Computed values

formula  space group  method  shear elastic modulus [GPa]  Young's modulus [GPa]
Nb<sub>3</sub>Se<sub>2</sub>  #164  r2SCAN+D4  20  54
CeNi4Zn  P-6m2  r2SCAN+rVV10  66  172
InSiS<sub>3</sub>  #162  r2SCAN meta-GGA  15  37
CdInSbTe  #25  r2SCAN+rVV10  17  45